Simulation summary

CrMgO4 in Cmcm, no. 63 was studied in NEVPT2, where its E(³T_2) of Ni²⁺ equals 1.07 eV, its Ni²⁺ ³T_1(F) absorption band energy equals 1.83 eV and its Ni²⁺ ³A_2 → ³T_1(P) transition energy equals 3.44 eV.
Within HSE06, Ga2O4Sr in Ama2, no. 40 is found to have an E_f of -2.30 eV atom⁻¹.